hcp Y (P63/mmc) | MS2 | spin moment of Y 0.34 μB
MgCu2-type YFe2 | rVV10 | spin moment of Y 0.31 μB | spin moment of Fe 1.82 μB [experiment: ordered moment = 1.77 μB (cubic, for Fe, from net magnetization and neutron Y moment)]